Substitutional Ir on the Si site at the 90° Shockley partial dislocation in cubic Si (silicon) (Fd-3m, cubic) (Burgers vector 1/6⟨112⟩, line along ⟨110⟩, glide plane (111), core structure: glide set, with the double-period reconstruction, one defect per 15.4 Å of line) was studied in DFT (r2SCAN) (remark: this method missed its lab check), where its defect–dislocation binding energy at midgap E_F, q = -1 at the core and q = +1 in the bulk, positive for attraction equals 0.67 eV, its dislocation binding energy of the defect with charge +1, positive if attractive equals 0.10 eV, its dislocation binding energy of the defect with charge 0, positive if attractive equals 0.47 eV and its dislocation binding energy of the defect with charge -1, positive if attractive equals 1.10 eV.

Within HSE06 on r2SCAN geometries, Mg on In's site at the In core of the 90° Shockley partial in InP (F-43m) (Burgers vector 1/6⟨112⟩, line along ⟨110⟩, glide plane (111), core structure: glide set, with the double-period reconstruction, one defect per 16.7 Å of line) (remark: the same calculation in r2SCAN missed its lab check in Si; includes the potential of a charged line, which depends on the cell) is found to have a binding energy to the dislocation, positive if they attract, Fermi level 64% of the way up the gap, charge +1 at the core and -1 in the bulk of 0.50 eV and a dislocation binding energy of the defect with charge -1, positive if attractive of 0.00 eV.

Beryllium interstitial at the B-core 30-degree Shockley partial in cubic BAs (boron arsenide) (F-43m, cubic) (Burgers vector 1/6⟨112⟩, line along ⟨110⟩, glide plane (111), core structure: glide set, with its core atoms paired along the line, one defect per 13.5 Å of line) was studied in dielectric-dependent r2SCAN hybrid on r2SCAN geometries (remark: the same calculation in r2SCAN missed its lab check in Si), where its defect–dislocation binding energy at midgap E_F, q = 0 at the core and q = +2 in the bulk, positive for attraction equals 2.82 eV.

Within HSE06 on r2SCAN geometries, Au on Ga's site at the As core of the Frank partial of vacancy type in GaAs (F-43m) (Burgers vector 1/3⟨111⟩, line along ⟨110⟩, fault plane (111), lowest core structure found, one defect per 16.0 Å of line) (remark: the same calculation in r2SCAN missed its lab check in Si; the clean core has a lower form, which was corrected for; the core shifts or is rebuilt, so it depends on the defects' spacing) is found to have a defect–dislocation binding energy at midgap E_F, q = 0 at the core and q = -1 in the bulk, positive for attraction of 2.01 eV, a dislocation binding energy of the defect with charge +1, positive if attractive of 2.56 eV, a dislocation binding energy of the defect with charge 0, positive if attractive of 2.33 eV and a dislocation binding energy of the defect with charge -2, positive if attractive of 1.10 eV.

Within RPBE on PBEsol geometries, Zr on Al's site at the 1/2⟨110⟩ edge dislocation in Al (Fm-3m) (Burgers vector 1/2⟨110⟩, line along ⟨112⟩, glide plane (111), one defect per 9.8 Å of line) (remark: the same calculation in r2SCAN missed its lab check) is found to have an E_b to the dislocation, positive if attractive of 0.22 eV.

Within DFT (r2SCAN), substitutional W on the Ge site at the 90° Shockley partial dislocation in cubic Ge (germanium) (Fd-3m, cubic) (Burgers vector 1/6⟨112⟩, line along ⟨110⟩, glide plane (111), core structure: glide set, with the double-period reconstruction, one defect per 16.1 Å of line) (remark: this method missed its lab check in Si) is found to have a defect–dislocation binding energy at midgap E_F, q = -1 at the core and q = 0 in the bulk, positive for attraction of 0.92 eV and a dislocation binding energy of the defect with charge 0, positive if attractive of 0.80 eV.

Within dielectric-dependent r2SCAN hybrid on r2SCAN geometries, sulfur on the carbon sublattice at the C-core Lomer dislocation in cubic SiC (silicon carbide) (F-43m, cubic) (Burgers vector 1/2⟨110⟩, line along ⟨110⟩, glide plane (001), core structure: 5/7 ring, one defect per 12.3 Å of line) (remark: the same calculation in r2SCAN missed its lab check in Si; the crystal between the cell's cores is strongly sheared) is found to have a dislocation binding energy of the defect with charge +2, positive if attractive of 1.05 eV.

Substitutional Ar on the Au site at the 1/2⟨110⟩ 60° dislocation in cubic Au (gold) (Fm-3m, cubic) (dislocation with b = 1/2⟨110⟩ lying along ⟨110⟩ in the (111) slip plane, defect–image distance 8.7 Å along the line) was studied in RPBE on PBEsol geometries (remark: the same calculation in r2SCAN missed its lab check in other metals), where its E_b to the dislocation, positive if attractive equals 0.57 eV.